## LaMgTl in P-62m
r2SCAN meta-GGA results
magnetic moment per atom: 0.00 μ_B/atom

## intermetallic CeMgRh$_2$ in No. 225
a learned potential, quasi-harmonic to first order, on a structure that the potential relaxed and DFT didn't results
axial thermal expansivity (1/c)(dc/dT) at 300 K from an ML potential: 11.9 ppm/°C